DFT results

| crystal | symmetry | system | method | remark | result |
|---|---|---|---|---|---|
| MoP | P6̄m2 | vacancy-mediated migration of Rh, on P's site, paired with a vacancy of P, rich limits set by the pure elements or spontaneous vacancies, ignoring other compounds | r2SCAN | this method missed its lab check; an upper bound; diffusion in real samples may be far faster | diffusion activation energy at the equilibrium vacancy concentration under Mo-rich conditions 3.35 eV; diffusion activation energy at the equilibrium vacancy concentration under P-rich conditions 4.76 eV |
| baddeleyite-type HfO₂ | - | (C_O–V_O) defect complex, on the O site with 4 Hf neighbours at a mean 2.20 Å and the O site with 4 Hf neighbours at a mean 2.20 Å, net spin 1 μB at charge -1 and 0 μB at charge -2, in a metastable form at charge -1 | HSE06 | the host also self-traps holes; such energies were too low in their lab check | vertical photoluminescence energy for hole capture at charge -2 3.47 eV; vertical absorption energy for exciting a valence band electron to the defect at charge -1 5.25 eV |